We ran HSE06 on SnZnAg2S4 [I-42m, tetragonal] (+3.6% shear deformation between [110] and [001]) and found that its calculated band gap E_g is 1.20 eV.